First-principles data

- TiAg3 in P4/nmm: EAM (force field) lowest optical-branch frequency at the BZ center (negative for an imaginary mode) 44.18 cm^-1
- Pb5CdSeTe5 in P3m1, -2.4% biaxial strain in the (0001) plane: HSE03 computed minimum direct band gap 1.002 eV